MnHgSe2 (Cm) by GGA-PBE -> shortest distance from Mn to its first shell of neighbours 2.521 Å, longest distance from Mn to its first shell of neighbours 2.575 Å
Mn2Ni4ZnGe (manganese nickel zinc germanide) (No. 12) by GGA-PBEsol -> shortest distance from Mn to its first shell of neighbours 2.480 Å, longest distance from Mn to its first shell of neighbours 2.648 Å